With harmonic transition-state theory on r²SCAN+rVV10//rev-vdW-DF2, we obtain for CHCCH* → CHC* + CH* on Rh(211) (remark: the same calculation in rev-vdW-DF2 missed its lab check on barriers; DFT didn't follow the whole path; the slab's lower magnetic state isn't used) a log10 of the forward rate coefficient in s⁻¹ at 200 °C of 7.1, a log10 of the forward rate coefficient in s⁻¹ at 300 °C of 8.1, a log10 of the forward rate coefficient in s⁻¹ at 400 °C of 8.9 and a log₁₀(k_−1/s⁻¹), reverse step, per site with θ = 1 for each reacting adsorbate, T = 300 °C of 0.1.

Calculations on the reaction Ru(C2H5)Cp(CO)2* → Ru(CH3CH)Cp(CO)2* + H* on Ru(0001) precovered with 3.1 C2H5 per nm² (1.59 nm² cell) with harmonic transition-state theory on RPBE//rev-vdW-DF2 (remark: the barrier may be too high, as the path starts above the reactants' lowest state; may be too fast, as any rise to the separated fragments isn't counted; the reactant is unbound in this method, so this means little) yield a log10 of the forward rate coefficient in s⁻¹ at 200 °C of 5.7, a log10 of the forward rate coefficient in s⁻¹ at 300 °C of 7.0 and a log10 of the forward rate coefficient in s⁻¹ at 400 °C of 8.0.

Calculations on the reaction Mo((CH3)3CN)2(N(CH3)2)2* + H* → Mo((CH3)3CN)2(N(CH3)2)* + HN(CH3)2* on Mo(321) with harmonic transition-state theory on optB88-vdW//rev-vdW-DF2 (remark: the same calculation in rev-vdW-DF2 missed its lab check on barriers; only an estimate, as no saddle converged) yield a log10 of the forward rate coefficient in s⁻¹ per surface site at 200 °C, for unit coverages of the reactants of -5.6, a log10 of the forward rate coefficient in s⁻¹ per surface site at 300 °C, for unit coverages of the reactants of -2.5, a log10 of the forward rate coefficient in s⁻¹ per surface site at 400 °C, for unit coverages of the reactants of -0.4 and a log₁₀(k_−1/s⁻¹), reverse step, per site with θ = 1 for each reacting adsorbate, T = 300 °C of -13.6.